First-principles data

Compound  System  Theory  Remark  Result
surface step HCOOH* + O* → HCOO* + OH* on the (111) face of molybdenum  -  r2SCAN+rVV10//rev-vdW-DF2  not checked against measurements  reaction energy (each species adsorbed separately) -0.55 eV
SiCl4(ads) → SiCl3(ads) + Cl(ads) on the Co(0001) surface  -  RPBE//rev-vdW-DF2  not checked against measurements  reaction energy (each species adsorbed separately) -0.99 eV
elementary step Al(C2H5)3I* + * → Al(C2H5)3* + I* on Al3Ta(110) with Al termination  -  RPBE//rev-vdW-DF2  this method puts whole depositions too far uphill  reaction energy (each species adsorbed separately) -0.10 eV
dissociation of adsorbed CH3CH2CH2 into adsorbed CH3CHCH2 and H on the Al/Ir-terminated IrAl(110) surface  -  r2SCAN+rVV10//rev-vdW-DF2  not checked against measurements  reaction energy (each species adsorbed separately) -0.74 eV
reaction Mo(N(CH3)2)* → Mo* + N(CH3)2* on Si-terminated hexagonal MoSi2(10-11)  -  RPBE//rev-vdW-DF2  this method puts whole depositions too far uphill  reaction energy (each species adsorbed separately) 0.76 eV
a-SiO2 with an OH site density of 4.1 sites/nm²  reaction O-H* + Si(nPr)Cl3 → O-Si(nPr)Cl2* + HCl (Si(nPr)Cl3 = trichloro(propyl)silane), simulation cell cross-section 1.45 nm²  r2SCAN+rVV10  not checked against measurements; one patch of a glass that a learned potential made; the slab has a lower form  reaction energy (from the separated reactants to the adsorbed products) -0.98 eV; reaction energy (from the separated reactants to the separated products) -0.51 eV; reaction energy (from the separated reactants to the separated products, with the surface annealed) -0.67 eV; desorption energy of the gaseous product 0.48 eV
AlAs(110) clean surface  reaction In(CH3)3(g) → In(CH3)2* + CH3* (dissociative adsorption; In(CH3)2 goes to the As atom and CH3 to the Al atom) at two bonded surface atoms (bare Al and bare As), periodic surface cell, 1.36 nm²  ωB97M-V//r2SCAN+rVV10  not checked against measurements  reaction energy (from the separated reactants to the product) -2.15 eV
splitting of SiH2OC(CH3)(CHC(CH3)(O))* on Ru(10-15) into co-product adsorbates acetylacetonate (acac*) and SiH2*  acac: acetylacetonate  optB88-vdW//rev-vdW-DF2  not checked against measurements  reaction energy (each species adsorbed separately) -0.10 eV
reaction Rh(Me-amd)* → Rh(CH3NC(CH3)NCH2)* + H* on Rh(111)  Me-amd: N,N'-dimethylacetamidinate  rev-vdW-DF2  this method puts whole depositions too far uphill  reaction energy (each species adsorbed separately) -0.37 eV
hydrogen-covered silicon (001)-2×1 surface containing rebonded SB steps  reaction H(g) + H* → H2(g) (abstraction by a radical) at a surface Si atom that is rebonded to a step, periodic surface cell, 4.73 nm²  HSE06-D3(BJ)//r2SCAN+rVV10 with a CCSD(T) cluster correction  not checked against measurements  reaction energy (from the separated reactants to the separated products) -1.10 eV; reaction energy (from the separated reactants to the adsorbed products, before desorption) -1.13 eV; desorption energy of the gaseous product 0.03 eV
clean In2O3(111) slab with the bixbyite structure  ligand transfer O* + SF4 → O-SF3* + F*, which hands F to a top In atom (originally bonded to 5 O), 1.78 nm^2 surface supercell  RPBE//r2SCAN+rVV10  not checked against measurements; other bonds change too; the ligand ends on another atom  reaction energy (from the separated reactants to the product) -1.55 eV
reaction TiI4* + SiI3* → TiI3* + SiI4* on Si-terminated TiSi(210) (axes b < c < a)  -  rev-vdW-DF2  this method puts whole depositions too far uphill; an adsorbate has partly split  reaction energy (each species adsorbed separately) 0.08 eV
otherwise Cl-covered Ge(001) with a (2×1) reconstruction  reaction Si3H8(g) → Si2H5* + SiH3* (dissociative adsorption) at the two atoms of one dimer (bare Ge and bare Ge), periodic surface cell, 2.56 nm²  rev-vdW-DF2//r2SCAN+rVV10  not checked against measurements; one fragment hasn't reached its own site; other bonds change too  reaction energy (from the separated reactants to the product) -0.57 eV
SiH3CH2CHCH2* → CH2CHCH2* + SiH3* on Si-terminated CoSi2(111)  -  rev-vdW-DF2  not checked against measurements  reaction energy (each species adsorbed separately) -0.78 eV
a-Si3N4 slab terminated by NH2 (4.3 nm⁻²) and NH (4.3 nm⁻²)  reaction [C2H3O2]* + Hf(MeCp)2Me(OMe) → Me* + [C2H3O2]Hf(MeCp)2(OMe) (Hf(MeCp)2Me(OMe) = methoxo(methyl)bis(methylcyclopentadienyl)hafnium) at a full inhibitor layer of acetic acid (bound by AcOH + NH2* → C2H3O2* + NH3; 4.3 per nm²), simulation cell cross-section 1.16 nm²  rev-vdW-DF2//r2SCAN+rVV10  not checked against measurements; its edge-sharing tetrahedra may be unusually reactive; one patch of a glass that a learned potential made; the slab has a lower form  reaction energy (from the separated reactants to the adsorbed products) -0.31 eV
a-Ta2O5 with an OH site density of 4.7 sites/nm²  reaction O-H* + HfI4 → O-HfI3* + HI, simulation cell cross-section 1.27 nm²  HSE06-D3(BJ)//r2SCAN+rVV10  not checked against measurements; one patch of a glass that a learned potential made; the slab has a lower form  reaction energy (from the separated reactants to the adsorbed products) -2.75 eV; reaction energy (from the separated reactants to the separated products) -2.10 eV; desorption energy of the gaseous product 0.66 eV